Simulation summary

At the HSE06 level, Ir on Pd's site in free-standing monolayer PdSe2 (pentagonal) (remark: such sites, shapes and spins missed their lab check) shows a d(Ir–Se) to the nearest neighbour at q = -1 of 2.38 Å and a q_Bader(Ir), charge state -1 of -0.02 e.